DFT results

Calculations on the (P_Si + Sc_Si) complex in 4H-SiC [P63mc] (4H polytype, charge +1, spin 1/2, on the quasi-cubic site of Si and the quasi-cubic site of Si, about C1 symmetry, nucleus: Sc with 5 C at 2.09 to 2.93 Å, part of the defect, 2.15 Å from the atom with the most spin) with PBEsol on HSE06 geometries yield a spin density integrated over the atom's Voronoi cell of 0.097 electrons. With PBEsol on HSE06 geometries, we obtain for the (F_O + V_Hf) complex in zircon-type HfSiO4 (charge 0, spin 1/2, about C1 symmetry, nucleus: Hf with 8 O at 1.97 to 2.39 Å, 2.39 Å from the atom with the most spin) (remark: this charge is never the stable one) a spin density integrated over the atom's Voronoi cell of -0.008 electrons. Calculations on the (S_O + Si_Hf) complex in monoclinic HfO2 (charge -1, spin 1/2, on the O site with 4 Hf at a mean 2.20 Å, about C1 symmetry, nucleus: Hf with 6 O at 2.03 to 2.21 Å and 1 S at 2.50 Å, 4.33 Å from the atom with the most spin) with r2SCAN on HSE06 geometries (remark: this charge is never the stable one) yield a spin density integrated over the atom's Voronoi cell of 0.056 electrons. With HSE06 hybrid DFT, we obtain for Nb on Si's site in zinc-blende SiGe [F-43m] (an ordered alloy, charge -1, spin 1, about Td symmetry, nucleus: Si with 4 Ge at 2.38 to 2.40 Å, 3.96 Å from the atom with the most spin, mean of 12 alike) a spin density integrated over the atom's Voronoi cell of 0.014 electrons, a net s-electron spin within the atom's projector augmented-wave sphere of 0.005 electrons and a p-projected spin magnetization within the atom's PAW sphere of 0.004 electrons. With HSE06 hybrid DFT, we obtain for the (Al_Hf + Al_Hf) complex in ZrHfO4 [Pc] (polar orthorhombic phase, Hf and Zr in alternate (001) planes, charge -1, spin 1/2, about C1 symmetry, nucleus: Hf with 7 O at 2.05 to 2.31 Å, 3.61 Å from the atom with the most spin) (remark: this charge is never the stable one) a spin density integrated over the atom's Voronoi cell of 0.001 electrons and a d-orbital spin population in the atom's PAW sphere of 0.001 electrons. With HSE06 hybrid DFT, we obtain for the (Hf_Al + V_N) complex in wurtzite AlN [P63mc] (charge -1, spin 1/2, about C1 symmetry, nucleus: Hf with 4 N at 2.09 to 2.93 Å, part of the defect and with the most spin) a spin density integrated over the atom's Voronoi cell of 0.333 electrons, a net s-electron spin within the atom's projector augmented-wave sphere of 0.002 electrons, a p-projected spin magnetization within the atom's PAW sphere of 0.019 electrons and a d-orbital spin population in the atom's PAW sphere of 0.182 electrons. Calculations on the (C_Si + Hf_Si) complex in beta-Si3N4 (charge -3, spin 1/2, about C1 symmetry, nucleus: Si with 4 N at 1.77 to 1.91 Å and 1 C at 1.93 Å, 1.93 Å from the atom with the most spin) with r2SCAN on HSE06 geometries yield a spin density integrated over the atom's Voronoi cell of 0.009 electrons. With PBEsol on HSE06 geometries, we obtain for the (F_O + V_La) complex in A-La2O3 (charge -3, spin 1/2, on the O site with 4 La at a mean 2.39 Å, about Cs symmetry, nucleus: F with 3 La at 2.48 to 2.49 Å, part of the defect, 2.48 Å from the atom with the most spin) a spin density integrated over the atom's Voronoi cell of 0.052 electrons. With r2SCAN on HSE06 geometries, we obtain for the (Sb_Ge + V_Ge) complex in diamond-cubic Ge (at the measured lattice, charge -2, spin 1/2, about Cs symmetry, nucleus: Ge with 4 Ge at 2.45 to 2.46 Å, 4.28 Å from the atom with the most spin, mean of 2 alike) (remark: probably depends on the cell's size) a spin density integrated over the atom's Voronoi cell of 0.018 electrons. With r2SCAN on HSE06 geometries, we obtain for Sn on P's site in zinc-blende GaP [F-43m] (charge 0, spin 1/2, about C1 symmetry, nucleus: P with 4 Ga at 2.33 to 2.37 Å, 3.97 Å from the atom with the most spin) a spin density integrated over the atom's Voronoi cell of 0.033 electrons. With DD-PBE0 on HSE06 geometries, we obtain for Cd on Ga's site next to Fe on Ga's site in wurtzite GaN [P63mc] (charge -1, spin 5/2, about Cs symmetry, nucleus: Cd with 4 N at 2.17 to 2.19 Å, part of the defect, 3.19 Å from the atom with the most spin) a spin density integrated over the atom's Voronoi cell of 0.012 electrons. With PBEsol on HSE06 geometries, we obtain for the (Hf_Zr + La_Zr) complex in monoclinic ZrO2 (charge 0, spin 1/2, about C1 symmetry, nucleus: La with 7 O at 2.25 to 2.45 Å, part of the defect, 2.38 Å from the atom with the most spin) (remark: a lower, rearranged state exists) a spin density integrated over the atom's Voronoi cell of 0.025 electrons. With r2SCAN on HSE06 geometries, we obtain for Mn_Ti in anatase (TiO2) (charge +1, spin 2, about Cs symmetry, nucleus: Mn with 6 O at 1.84 to 1.94 Å, part of the defect and with the most spin) (remark: a lower, rearranged state exists; a state with opposed spins is lower; the ground state is unsure) a spin density integrated over the atom's Voronoi cell of 2.715 electrons. Calculations on the (Al_C + C_i) complex in C [Fd-3m] (charge 0, spin 1/2, about C1 symmetry, nucleus: C with 4 C at 1.52 to 1.56 Å, 2.26 Å from the atom with the most spin) with r2SCAN on HSE06 geometries yield a spin density integrated over the atom's Voronoi cell of 0.035 electrons. With HSE06 hybrid DFT, we obtain for the (Au_Si + Na_i) complex in diamond cubic Si [Fd-3m] (charge +1, spin 1/2, about Cs symmetry, nucleus: Si with 4 Si at 2.33 to 2.36 Å, 2.33 Å from the atom with the most spin, mean of 2 alike) (remark: the ground state is unsure) a spin density integrated over the atom's Voronoi cell of 0.034 electrons, a net s-electron spin within the atom's projector augmented-wave sphere of 0.001 electrons, a p-projected spin magnetization within the atom's PAW sphere of 0.010 electrons and a d-orbital spin population in the atom's PAW sphere of 0.003 electrons. Calculations on Ru on Sn's site in rutile SnO2 [P42/mnm] (charge 0, spin 1, about D2h symmetry, nucleus: Sn with 6 O at 2.06 to 2.07 Å, 3.19 Å from the atom with the most spin, mean of 2 alike) with r2SCAN on HSE06 geometries yield a spin density integrated over the atom's Voronoi cell of -0.003 electrons.